Computed values

orthorhombic InAlAsBi (Pmm2)
functional: GGA-PBE
computed band gap: 0.00 eV

3R-tungsten(IV) sulfide (R3m), two-dimensional structure, 4 layers
functional: DFT-LDA
remark: doubtful
EA: 4.19 eV

Nb6BiSb (Pm-3), neutral Bi-on-Nb antisite, 32-atom cell
functional: GGA-PBE
DOS within ~0.4 eV of E_F: 0.618 states/eV per atom

RuTiGe, (001)-oriented slab, about 12 Å thick (on the ordered crystal's own axes), with Ta for the outermost Ti
functional: GGA-PBE
electron work function: 3.63 eV

orthorhombic calcium diiodide (CaI2) (Pnnm)
functional: HSE06@PBE
computed band gap: 4.73 eV
measured: CaI2 (P-3m1): band gap = 6.0 eV

orthorhombic PdLi2O2 (Immm), (010) face, 7.6 Å film
functional: HSE06@PBE
computed smallest valence-to-conduction band gap at the same k-point: 3.182 eV

monoclinic NiPd2IrGe2 (P21/m), (010) face, 5.7 Å film
functional: rVV10
DOS within ~0.2 eV of E_F: 0.579 states/eV per atom

orthorhombic Cu4CoIrMoW (Amm2)
functional: DFT-LDA
DOS within ~0.4 eV of E_F: 0.917 states/eV per atom

zinc-blende ZnO, (110) face, 6.4 Å film
functional: HSE06@PBE
computed smallest valence-to-conduction band gap at the same k-point: 2.999 eV
measured: bulk ZnO (zinc blende, F-43m): band gap = 3.27 eV

cubic ordered Sn0.75Si0.25C (P-43m)
functional: GGA-PBE
compression modulus: 143 GPa

rhombohedral Zn4CdS4Te (R3m)
functional: MACE-MPA-0 (machine-learned potential)
remark: without LO-TO splitting
ω_max(Γ): 303 cm⁻¹

monoclinic Mo3WSeTe7 (Pm), two-dimensional structure, 1 layer
functional: vdW-DF-cx
remark: doubtful: it includes the strain energy of another functional's geometry
enthalpy of formation: -0.13 eV/atom

monoclinic MoW2S3Se3 (Cm), two-dimensional structure, 1 layer
functional: HSE06@PBE
remark: doubtful
E_vac − E_VBM: 5.71 eV

orthorhombic ordered In0.75Ga0.25P (Amm2), tin dopant on an indium site (SnIn) (site 2 of 2), 1 in 12
functional: MACE-MPA-0 (machine-learned potential)
ΔE_sub: 0.65 eV

monoclinic Nb2Hf3C5 (C2/m), neutral antisite hafnium on the niobium sublattice (HfNb), 30-atom cell, from the pure elements
functional: PET-MAD-S 1.6 (machine-learned potential)
formation energy E_f: -0.84 eV

orthorhombic VNb2N3 (Pmn21), (100) face, 4.4 Å film
functional: GGA-PBE
electron work function: 3.88 eV

B2 RuTi (Pm-3m), (110) face, 8.7 Å film
functional: GGA-PBEsol
DOS within ~0.2 eV of E_F: 0.723 states/eV per atom

Cu3Au-type Ni3Pt, (111) face, 4.2 Å film
functional: DFT-LDA
electron work function: 5.30 eV

monoclinic WNbSi4 (C2/m)
functional: rev-vdW-DF2
DOS within ~0.2 eV of E_F: 0.261 states/eV per atom

tetragonal ordered Ge0.2Si0.8C (I-4), gallium dopant on a germanium site (GaGe), 1 in 4
functional: GGA-PBEsol
ΔE_sub: 1.31 eV

C15 TaV2 (Fd-3m), neutral Ta vacancy, 24-atom cell
functional: r2SCAN meta-GGA
remark: doubtful
DOS within ~0.4 eV of E_F: 1.121 states/eV per atom

HfZrTiGeO8 (I-4)
functional: SevenNet-l3i5 (machine-learned potential)
average volume per atom: 10.8 Å³ per atom

tetragonal AISe (AgInSe2) (P4/nmm), (100) face, 3.9 Å film
functional: WC
electron work function: 4.32 eV

B1 sodium fluoride, mercury dopant on a sodium site (HgNa), 1 in 16
functional: GGA-PBE
net spin magnetic moment per cell: 1 Bohr magnetons
highest spin moment of any atom: 0.352 Bohr magnetons